Task: estimate the DFT (LDA) result for a Sb dopant on a Te site (site 1 of 2) in Zn4STe3 (Amm2) (site fraction 1/12) (remark: doubtful: it includes the strain energy of another functional's geometry).
Answer: ΔE_sub 1.3 eV

Q: What does DFT-PBEsol give for HfTi3Al2C2 (P3m1)?
A: The near-Fermi-level density of states (DOS, window half-width ≈ 0.4 eV) is 0.389 states/eV per atom.

Q: What does BEEF-vdW give for a (110) slab of Ti4WCo3 (P4/mmm) (d_slab = 10.7 Å)?
A: The near-Fermi-level density of states (DOS, window half-width ≈ 0.2 eV) is 0.981 states/eV per atom.

Q: What does DFT (r2SCAN) give for a (110) slab of MoRh3Zn2 (P4/mmm) (d_slab = 8.0 Å)?
A: The near-Fermi-level density of states (DOS, window half-width ≈ 0.2 eV) is 0.574 states/eV per atom.

Task: estimate the DFT (r2SCAN) result for InFeTa2O8 (Cm) (remark: doubtful: two programs disagree under PBEsol).
Answer: power reflection coefficient at 589 nm 15.39 %, index of refraction at 589 nm 2.291, extinction coefficient at 589 nm 0.001 and extinction coefficient at 193 nm 1.241

Q: What does r2SCAN+SOC give for a (110) slab of Nb2MoZn (P4/mmm) (d_slab = 6.9 Å) (remark: doubtful: it includes the strain energy of another functional's geometry)?
A: The specific surface energy is 2.4 J m-2.

Q: What does DFT (r2SCAN) give for Y2CoAl (P4/mmm)?
A: The unit cell dimension a is 3.480 Å, the cell parameter along the c axis is 7.192 Å, the calculated density is 5.026 g/cm3, the mean NN distance is 3.006 Å and the minimum distance between any two atoms is 2.961 Å.

Q: What does DFT-PBEsol give for Ti5Co7 (P-3m1)?
A: The bulk modulus B is 205 GPa.

Task: estimate the DFT (r2SCAN) result for an Au dopant on a Mg site in calcium titanate-type magnesium aluminate (site fraction 1/10).
Answer: ΔE_sub 8.5 eV

Q: What does HISS give for a (11-20) slab of KUF6 (R-3) (d_slab = 11.5 Å)?
A: The ionization potential is 10.3 eV.

Task: estimate the AM05 result for a Zn dopant on an Al site (10-fold site) in Nb2Al3 (Fdd2) (site fraction 1/18) (remark: doubtful: it includes the strain energy of another functional's geometry).
Answer: ΔE_sub 0.1 eV

Task: estimate the DFT (r2SCAN) result for Nb2MoAl3N6 (P3m1).
Answer: near-Fermi-level density of states (DOS, window half-width ≈ 0.4 eV) 0.454 states/eV per atom